compound & space group & system & functional & remark & formation energy [eV] \\
\hline
intermetallic MgPt2In3 & R3m & neutral interstitial boron, 24-atom supercell, referenced to the pure elements & r²SCAN & doubtful: it includes the strain energy of another functional's geometry & 2.14 \\
titanium tin sulfide TiSnS4 & P2/m & neutral sulfur on the tin site, 24-atom supercell, referenced to the pure elements & PBE+D3(BJ) & - & 1.99 \\
lanthanum sesquicarbide (La2C3) & I-43d & neutral lanthanum vacancy, 40-atom host supercell, La-rich regime & PET-OMat-S (machine-learned potential) & - & 2.15 \\
Ge3C & P3m1 & neutral germanium vacancy (next to 3 C), 36-atom host supercell, Ge-rich regime & TPSS & doubtful: it includes the strain energy of another functional's geometry & 1.00 \\
zinc-blende cadmium(II) oxide & - & neutral oxygen vacancy, 32-atom host supercell, O-rich regime & PBEsol & - & 2.36 \\
Mg2TiGeO6 & R3 & neutral magnesium on the germanium site, 40-atom supercell, referenced to the pure elements & PBE & - & 1.99 \\
In7As6Sb & I-4m2 & neutral interstitial copper, 28-atom supercell, referenced to the pure elements & PBEsol & doubtful & 1.41 \\
NbMoSSe3 & P3m1 & neutral sulfur vacancy, 24-atom supercell, referenced to the pure elements & PBE+D3(BJ) & - & 3.07 \\